Calculations on Mg2HfZrRh4 (P4/mmm, tetragonal) with r²SCAN yield a lattice constant a of 4.488 Å and a unit cell dimension c of 6.348 Å.
With r²SCAN, we obtain for the (10-10) surface of Pd5Zn (P-62m) (4.1 Å film) an average DOS within approximately ±0.2 eV of the Fermi level of 1.688 states/eV per atom.
Calculations on Rb8Pt2AsP3 (Cm, monoclinic) with r²SCAN yield an average DOS within approximately ±0.4 eV of the Fermi level of 0.704 states/eV per atom and an E_mix (ref. Rb4PtAs2 and Rb4PtP2, both R-3m) of -0.167 meV atom⁻¹.
With PET-OMAD-S (machine-learned potential), we obtain for Zr5MoRh4 (P4/mmm, tetragonal) a compression modulus of 160 GPa.
Calculations on the Ti2Co2Pd (101) surface (P4/mbm, tetragonal) (film 6.6 angstroms in thickness) with HSE06 yield an average DOS within approximately ±0.2 eV of the Fermi level of 0.373 states/eV per atom.
Calculations on Be2HgZnSeTe3 (Pmm2, orthorhombic) with PBEsol yield an electron effective mass m* of 0.18 m_e.
With MS1, we obtain for Cd substituting for Mn in Cs2MnF5 (P4/mmm) (1 in 4) (remark: not the ground state) a net spin magnetic moment per cell of 11 μ_B and a highest spin magnetic moment among all atomic sites of 3.551 μ_B.
With TM, we obtain for calcium fluoride (CaF2) (Pnma, orthorhombic) a theoretical max. energy gap near EF of 7.771 eV and a theoretical HOMO-LUMO gap of 7.771 eV. When CaF2 (Fm-3m) is measured, the band gap is 12.5 eV.
With mBEEF, we obtain for Co3Si2Ge (P-3m1, trigonal) a net magnetic moment μ of 0.46 μ_B/atom.
Calculations on the (100) surface of TiWO3 (C2/m) (20.8 Å film) with SCAN+rVV10 (remark: doubtful: it includes the strain energy of another functional's geometry) yield a surface energy of 1.53 J m⁻².
With LDA, we obtain for the fluorite-type iron disilicide (110) surface (film 9.4 angstroms in thickness) an average DOS within approximately ±0.2 eV of the Fermi level of 0.745 states/eV per atom.
With vdW-DF2, we obtain for a neutral Mg vacancy in Sr2MgS3 (P-3m1) (24-atom cell) (remark: doubtful: the moment doesn't fit the electron count, so bands are partly filled on this k-mesh) a net spin magnetic moment per cell of 1.705 μ_B and a highest spin magnetic moment among all atomic sites of 0.156 μ_B.